Computed values

## tetragonal Sc₃BN in I4mm
isotropic Eliashberg theory in PBEsol results
T_c (isotropic Migdal–Eliashberg): 5.9 K